First-principles data

Task: estimate the r2SCAN on HSE06 geometries result for a gallium-site vacancy (V(Ga)) in 3C-gallium(III) phosphide (charge 0, spin 3/2, about Td symmetry, nucleus: Ga with 4 P at 2.36 Å, 5.95 Å from the atom with the most spin, mean of 12 alike).
Answer: integrated spin magnetization in the atom's Voronoi volume 0.000 electrons

Task: estimate the rev-vdW-DF2 on r2SCAN+rVV10 geometries result for one Cl atom on free-standing monolayer h-BN with a single B vacancy (remark: r2SCAN+rVV10 missed the one such barrier measured; partly strain, at r2SCAN+rVV10's lattice constant).
Answer: energy barrier from its landing spot through the sheet to the opposite side 1.83 eV, E(TS) − E(sheet) − E(free atom) for passage through the sheet -0.78 eV, energy relative to ½ Cl2 (at the transition state for passing through) 0.64 eV and energy relative to an adatom on the pristine sheet (at the transition state for passing through) -0.04 eV

Q: What does HSE06//r2SCAN+rVV10 give for the removal of one surface atom as SiI4(g) on mixed H/I-terminated Si(100)-(2×1), made from the one-H-per-dimer-atom surface by replacing 6.8 H per nm² with I (1.18 nm² surface cell) (remark: not checked against measurements; an upper bound)?
A: The E_removal (easiest site found, any ligands from the surface) is 5.08 eV.

Q: What does r2SCAN on HSE06 geometries give for a platinum atom occupying a silicon lattice site (Pt(Si)) in alpha-quartz silicon dioxide (space group No. 154) (charge +1, spin 1/2, about C2 symmetry, nucleus: Si with 4 O at 1.59 to 1.68 Å, 3.13 Å from the atom with the most spin, mean of 2 alike) (remark: the ground state is unsure; the isotropic part lacks core polarization)?
A: The A_iso(²⁹Si) is 2.12 MHz and the ²⁹Si anisotropic hyperfine parameter b (with A∥ = a + 2b) is -0.29 MHz.

Task: estimate the r2SCAN ΔSCF on r2SCAN+rVV10 geometries result for a surface Al atom (bonded to 3 N, and to S of the adsorbate; 0.1 Å above the adsorbate-free surface's top heavy atom) beside reacted H2S (split into SH (on Al) and H (on N)) on AlN(10-10) (clean surface) (surface coverage 1.08 nm⁻²) (remark: its lab check passed, but had no case like this; other products may be lower).
Answer: ΔBE(Al 2p3/2) vs. the substrate peak 0.52 eV, initial-state Al 2p3/2 chemical shift referenced to the substrate signal 0.40 eV and final-state (screening) contribution to the Al 2p3/2 binding energy shift from the substrate line 0.12 eV

Task: estimate the optB88-vdW//r2SCAN+rVV10 result for the reaction N-[C3H7Cl2Si]* + HfCp(NMe2)3 → N-Hf(C5H5)(NMe2)2* + [C3H7Cl2Si]NMe2 (HfCp(NMe2)3 = (cyclopentadienyl)tris(dimethylamido)hafnium) at a full inhibitor layer of trichloro(propyl)silane (bound by Si(nPr)Cl3 + H* → SiC3H7Cl2* + HCl; 2.6 per nm²), less one molecule per cell, on NH2/NH-terminated amorphous Si3N4 (4.3 NH2/nm², 4.3 NH/nm²) (1.16 nm² supercell) (remark: not checked against measurements; from a constrained structure, not a true saddle; its edge-sharing tetrahedra may be unusually reactive; one patch of a glass that a learned potential made; the slab has a lower form).
Answer: TS energy relative to separated reactants 2.78 eV and E_TS − E_IS, with the adsorbed state as initial state (IS) 3.76 eV

Q: What does B2GP-PLYP-D3(BJ)//ωB97X-D3(BJ) give for cleavage of the BH(NH2)–NH2 bond in gas-phase BH(NH2)2 (remark: not checked against measurements)?
A: The bond cleavage energy at 0 K is 5.46 eV.

Task: estimate the r²SCAN result for an O atom (bonded to 1 In, 1 Ga and 2 Zn; 3.01 Å from the defect) at an O vacancy (charge +2; the missing O was bonded to 1 In, 1 Ga and 1 Zn; nearest metals Ga at 2.3 Å, In at 2.5 Å, Zn at 2.7 Å, Ga at 2.7 Å and Ga at 3.2 Å) in amorphous InGaZnO4 (remark: such values missed their lab check; a learned potential made the glass).
Answer: ¹⁷O QCC (C_Q) -3.17 MHz and EFG asymmetry parameter η 0.21